Computed values

Formula & Symmetry & Theory & Remark & Hole mass (harmonic mean over directions) [m_e] \\
\hline
WTeCl$_{4}$ & P$\bar{1}$, triclinic & r2SCAN+D3(BJ)-ATM & - & 1.639 \\
SrB2S4 & Cccm & DFT-r2SCAN & doubtful & 0.698 \\